{"compound": "CrGaTa", "space_group": "Imma", "method": "r2SCAN", "electrons per atom (filled shells, Ga 4p)": 2.5, "band centre from the Fermi level (filled shells, Ga 4p) [eV]": -3.69}
{"compound": "C14H15BrO4S", "space_group": "P-1", "method": "r2SCAN+rVV10", "electrons per atom (filled shells, C 2p)": 2.8, "band centre from the valence band top (filled shells, C 2p) [eV]": -5.00, "electrons per atom (filled shells, H 1s)": 0.7, "band centre from the valence band top (filled shells, H 1s) [eV]": -5.27, "electrons per atom (filled shells, O 2p)": 4.4, "band centre from the valence band top (filled shells, O 2p) [eV]": -4.07}
{"compound": "KMnO4Sr", "space_group": "P2_12_12_1", "method": "r2SCAN+U", "electrons per atom (filled shells, K 3p)": 6.0, "band centre from the valence band top (filled shells, K 3p) [eV]": -12.56, "electrons per atom (filled shells, Mn 3d)": 4.8, "band centre from the valence band top (filled shells, Mn 3d) [eV]": -4.42, "electrons per atom (filled shells, O 2p)": 5.0, "band centre from the valence band top (filled shells, O 2p) [eV]": -2.95}
{"compound": "Cl4CsFeK", "space_group": "P2_1", "method": "r2SCAN+U+rVV10", "electrons per atom (filled shells, Cs 5p)": 6.0, "band centre from the valence band top (filled shells, Cs 5p) [eV]": -7.43, "electrons per atom (filled shells, K 3p)": 6.0, "band centre from the valence band top (filled shells, K 3p) [eV]": -12.81, "electrons per atom (filled shells, Fe 3d)": 6.2, "band centre from the valence band top (filled shells, Fe 3d) [eV]": -3.69}
{"compound": "Al2Ga3Zn2", "space_group": "Immm", "method": "r2SCAN", "electrons per atom (filled shells, Al 3p)": 2.1, "band centre from the Fermi level (filled shells, Al 3p) [eV]": -4.40}
{"compound": "C14H11FN2O3", "space_group": "Cc", "method": "r2SCAN+rVV10", "electrons per atom (filled shells, N 2p)": 3.2, "band centre from the valence band top (filled shells, N 2p) [eV]": -4.26, "electrons per atom (filled shells, F 2p)": 5.2, "band centre from the valence band top (filled shells, F 2p) [eV]": -6.31}
{"compound": "Bi3OSr5", "space_group": "I4/mcm", "method": "r2SCAN+rVV10", "electrons per atom (filled shells, Bi 6s)": 1.8, "band centre from the valence band top (filled shells, Bi 6s) [eV]": -10.18, "electrons per atom (filled shells, Bi 6p)": 4.7, "band centre from the valence band top (filled shells, Bi 6p) [eV]": -1.61, "electrons per atom (filled shells, O 2p)": 5.4, "band centre from the valence band top (filled shells, O 2p) [eV]": -3.51}
{"compound": "CrIn3Pt12", "space_group": "P4/mmm", "method": "r2SCAN", "electrons per atom (filled shells, In 5p)": 2.1, "band centre from the Fermi level (filled shells, In 5p) [eV]": -4.78}
{"compound": "Ca3In2Mg3", "space_group": "P-62m", "method": "r2SCAN", "electrons per atom (filled shells, In 5s)": 1.7, "band centre from the Fermi level (filled shells, In 5s) [eV]": -5.41, "electrons per atom (filled shells, In 5p)": 3.5, "band centre from the Fermi level (filled shells, In 5p) [eV]": -1.53}
{"compound": "Ca2LaTe4Y", "space_group": "P2/m", "method": "r2SCAN+rVV10", "electrons per atom (filled shells, Te 5p)": 4.9, "band centre from the Fermi level (filled shells, Te 5p) [eV]": -4.07}
{"compound": "CoSSb", "space_group": "P2_13", "method": "r2SCAN", "electrons per atom (filled shells, S 3p)": 4.6, "band centre from the valence band top (filled shells, S 3p) [eV]": -4.15}
{"compound": "CoGe2Nd2", "space_group": "C2/m", "method": "r2SCAN", "electrons per atom (filled shells, Nd 5d)": 2.2, "band centre from the Fermi level (filled shells, Nd 5d) [eV]": -2.04, "electrons per atom (filled shells, Co 3d)": 7.8, "band centre from the Fermi level (filled shells, Co 3d) [eV]": -2.22, "electrons per atom (filled shells, Ge 4s)": 1.4, "band centre from the Fermi level (filled shells, Ge 4s) [eV]": -8.58}
{"compound": "Ga2La3Ni7", "space_group": "R-3m", "method": "r2SCAN", "electrons per atom (filled shells, Ga 4s)": 1.2, "band centre from the Fermi level (filled shells, Ga 4s) [eV]": -6.94, "electrons per atom (filled shells, Ga 4p)": 2.3, "band centre from the Fermi level (filled shells, Ga 4p) [eV]": -3.35}
{"compound": "O4Rh2Zn spinel", "method": "r2SCAN", "electrons per atom (filled shells, Zn 3d)": 9.9, "band centre from the valence band top (filled shells, Zn 3d) [eV]": -6.05, "electrons per atom (filled shells, Rh 4d)": 7.3, "band centre from the valence band top (filled shells, Rh 4d) [eV]": -2.26, "electrons per atom (filled shells, O 2p)": 5.0, "band centre from the valence band top (filled shells, O 2p) [eV]": -4.87}
{"compound": "B2CaCoFe", "space_group": "I-4m2", "method": "r2SCAN", "electrons per atom (filled shells, Fe 3d)": 6.9, "band centre from the Fermi level (filled shells, Fe 3d) [eV]": -2.23, "electrons per atom (filled shells, Co 3d)": 7.9, "band centre from the Fermi level (filled shells, Co 3d) [eV]": -2.34, "electrons per atom (filled shells, B 2p)": 2.7, "band centre from the Fermi level (filled shells, B 2p) [eV]": -3.26}
{"compound": "CeN6Sr3Th2", "space_group": "C2/m", "method": "r2SCAN", "electrons per atom (filled shells, Th 5f)": 0.7, "band centre from the valence band top (filled shells, Th 5f) [eV]": -1.06, "electrons per atom (filled shells, N 2p)": 4.2, "band centre from the valence band top (filled shells, N 2p) [eV]": -1.27}
{"compound": "AuBiPt", "space_group": "F-43m", "method": "r2SCAN", "electrons per atom (filled shells, Bi 6p)": 3.1, "band centre from the Fermi level (filled shells, Bi 6p) [eV]": -3.86}
{"compound": "Hf2RhTi", "space_group": "P4/mmm", "method": "r2SCAN", "electrons per atom (filled shells, Hf 5d)": 3.0, "band centre from the Fermi level (filled shells, Hf 5d) [eV]": -2.13, "electrons per atom (filled shells, Ti 3d)": 3.0, "band centre from the Fermi level (filled shells, Ti 3d) [eV]": -1.20, "electrons per atom (filled shells, Rh 4d)": 8.2, "band centre from the Fermi level (filled shells, Rh 4d) [eV]": -3.10}
{"compound": "ordered Cd0.75Zn0.25S", "space_group": "P-43m", "method": "r2SCAN", "electrons per atom (filled shells, Cd 4d)": 10, "band centre from the valence band top (filled shells, Cd 4d) [eV]": -7.58, "electrons per atom (filled shells, Zn 3d)": 10, "band centre from the valence band top (filled shells, Zn 3d) [eV]": -5.92, "electrons per atom (filled shells, S 3p)": 5.2, "band centre from the valence band top (filled shells, S 3p) [eV]": -2.09}
{"compound": "Al10Ba3O20Pt", "space_group": "C2/m", "method": "r2SCAN", "electrons per atom (filled shells, Ba 5p)": 5.9, "band centre from the valence band top (filled shells, Ba 5p) [eV]": -11.14, "electrons per atom (filled shells, Pt 5d)": 7.7, "band centre from the valence band top (filled shells, Pt 5d) [eV]": -3.58, "electrons per atom (filled shells, Al 3p)": 0.7, "band centre from the valence band top (filled shells, Al 3p) [eV]": -4.37}
{"compound": "GePdPt6", "space_group": "Fmmm", "method": "r2SCAN", "electrons per atom (filled shells, Ge 4p)": 2.6, "band centre from the Fermi level (filled shells, Ge 4p) [eV]": -5.00}
{"compound": "Ca2Ge4Ir3Ru", "space_group": "P-4m2", "method": "r2SCAN", "electrons per atom (filled shells, Ge 4p)": 2.9, "band centre from the Fermi level (filled shells, Ge 4p) [eV]": -3.94}
{"compound": "Fr4Se4Ti", "space_group": "I-42m", "method": "r2SCAN+rVV10", "electrons per atom (filled shells, Ti 3d)": 2.7, "band centre from the valence band top (filled shells, Ti 3d) [eV]": -1.41, "electrons per atom (filled shells, Se 4p)": 5.0, "band centre from the valence band top (filled shells, Se 4p) [eV]": -1.06}
{"compound": "NiSeTe", "space_group": "Pmn2_1", "method": "r2SCAN", "electrons per atom (filled shells, Ni 3d)": 8.7, "band centre from the Fermi level (filled shells, Ni 3d) [eV]": -2.84, "electrons per atom (filled shells, Te 5s)": 1.9, "band centre from the Fermi level (filled shells, Te 5s) [eV]": -12.18, "electrons per atom (filled shells, Te 5p)": 4.1, "band centre from the Fermi level (filled shells, Te 5p) [eV]": -4.14}